DFT results

[r2SCAN ΔSCF on r2SCAN+rVV10 geometries] (2×1)-reconstructed Si(100) surface with each dimer atom capped by one Cl, surface Si atom (bonded to Cl and 2 Si, and to O of the adsorbate; 1.9 Å below the adsorbate-free surface's top heavy atom) beside reacted SO2 (inserted into a surface Si-Si bond), adsorbed at a surface density of 0.85 × 10¹⁴ per cm² (remark: its lab check passed, but had no case like this; other products may be lower): silicon 2p3/2 ionisation energy referred to the adsorbate-free surface's vacuum level after calibration against a single measured line = 106.58 eV, Si 2p3/2 binding energy shift relative to the substrate peak = 1.65 eV, initial-state part of BE(Si 2p3/2) − BE(substrate Si 2p3/2) = 1.12 eV, core-hole screening contribution to the Si 2p3/2 BE shift relative to the substrate signal = 0.53 eV
[HSE06 ΔSCF on r2SCAN+rVV10 geometries] α-cristobalite SiO2(101) slab with single (Q3) silanols at a coverage of 4.9 nm⁻², surface Si atom (bonded to 3 O, and to O of the adsorbate; 1.4 Å below the adsorbate-free surface's top heavy atom) beside the adsorbed product of the step OH* + MeSO3H → O3SMe* + H2O, adsorbed at a surface density of 0.61 × 10¹⁴ per cm² (remark: its lab check passed, but had no case like this; the product may have lower forms): silicon 2p3/2 ionisation energy referred to the adsorbate-free surface's vacuum level after calibration against a single measured line = 109.14 eV, Si 2p3/2 binding energy shift relative to the substrate peak = 0.45 eV
[r2SCAN ΔSCF on r2SCAN+rVV10 geometries] clean Si-Co-Si trilayer-terminated CoSi2(111), surface Si atom (bonded to 3 Co and Si, and to Cl and W of the adsorbate; 0.1 Å above the adsorbate-free surface's top heavy atom) beside reacted WCl5 (split into Cl2W (on Co and Si), 2 × Cl (on Si) and Cl (on Co and Si)), adsorbed at a surface density of 0.91 × 10¹⁴ per cm² (remark: its lab check passed, but had no case like this; other products may be lower): BE(Si 2p3/2) relative to the Fermi edge with single-line experimental calibration = 99.60 eV, Si 2p3/2 binding energy shift relative to the substrate peak = 0.21 eV, initial-state part of BE(Si 2p3/2) − BE(substrate Si 2p3/2) = 0.13 eV, core-hole screening contribution to the Si 2p3/2 BE shift relative to the substrate signal = 0.08 eV